formula, symmetry, case, experiment, functional, remark, electron affinity [eV]
Mg3ZnO4, R-3m, "(11-20) slab, film thickness 4.5 Å", -, HSE06, -, 3.17
Al5P4As, I-4, "(100) slab, film thickness 17.6 Å", -, revTPSS, -, 4.57
zinc blende aluminum arsenide, F-43m, "(110) slab, film thickness 6.1 Å", "AlAs (zincblende, F-43m): electron affinity 3.5 eV (298 K)", PBEsol, -, 5.16
tungsten sulfoselenide, C2/m, "isolated sheet, number of layers: 1", -, r2SCAN+D3(BJ)-ATM, -, 3.75
Bi2Sb2S3Te3, Cm, "isolated sheet, number of layers: 1", -, LDA, -, 4.78
zirconium titanate, I-4m2, "(100) slab, film thickness 9.7 Å", -, PBEsol, -, 4.03
baddeleyite-type TiO2, P21/c, "(001) surface, 7.5 Å film", TiO2 (phase not stated): electron affinity 4 eV, LDA, -, 5.25
HfZrSe6, -, isolated sheet, -, PBEsol, doubtful, 5.01
rhombohedral molybdenum disulfide, -, "isolated sheet, 4 monolayers", MoS2 (P63/mmc): electron affinity 4 eV, LDA, doubtful, 4.49
CuI, P3m1, "sheet, 1 layer", CuI (F-43m): electron affinity 3 eV, PBEsol+D3(BJ), -, 2.15
3R-MoSSe, R3m, "isolated sheet, 3 monolayers", -, HSEsol, doubtful, 5.31
4H-cadmium iodide, -, "isolated sheet, 3 monolayers", -, r2SCAN+D3(BJ), -, 3.85
In2SeS, P-3m1, "sheet, 3 layers", -, optB86b-vdW, doubtful, 4.84
H2CrO2, Cmc21, "isolated sheet, 2 monolayers", -, HSEsol, not the ground state, 1.49
chromium(III) chloride, -, isolated sheet, -, MS2, -, 4.26
PbZnS2, R3m, "(11-20) surface, 7.8 Å film", -, WC, -, 3.50
alpha-quartz silica, P3221, "(0001) slab, film thickness 9.1 Å", SiO2 (phase not stated): electron affinity 0.9 eV, r2SCAN, -, 4.26
zinc blende SiGe, -, "(110) slab, H-terminated 9.8 Å slab", -, r2SCAN, -, 3.35
CaZn2Sb2, -, "slab model of the (10-11) surface, with a thickness of about 14 Å", -, vdW-DF-cx, -, 3.46
WMoSe4, Pmma, "isolated sheet, number of layers: 1", -, r2SCAN+rVV10, -, 3.86
aluminum tantalate, P2/c, "(001) slab, film thickness 7.3 Å", -, LDA, -, 4.01
InGa2Sb3, I-4m2, "(100) slab, film thickness 6.6 Å", -, LDA, -, 4.58
Mg2Cd3Te5, R3m, "(11-20) slab, film thickness 4.6 Å", -, PBEsol, -, 3.31
Zn2SSe, R3m, "(11-20) surface, 5.8 Å film", -, LDA, -, 3.81
magnesium silicide, Fm-3m, "(110) slab, film thickness 11.2 Å", -, r2SCAN, -, 3.48
Al2SeS, -, isolated sheet, -, TPSS, -, 3.99
In2TeSe, R3m, "isolated sheet, 3 monolayers", -, r2SCAN+D3(BJ), doubtful, 4.17
W3S5Te, -, isolated sheet, -, PBEsol, doubtful, 3.31
WSeTe, P63mc, "isolated sheet, 2 monolayers", -, PBE+rVV10L, doubtful, 4.50
Y2ScInN4, R3m, "(11-20) surface, 8.4 Å film", -, PBEsol, -, 2.65
Ag4WO4, I4/mmm, "(110) surface, 9.9 Å film", -, revTPSS, -, 3.69
boron nitride, Fmm2, "isolated sheet, 5 monolayers", "BN (cubic, F-43m): electron affinity -0.3 eV", rev-vdW-DF2, -, 1.76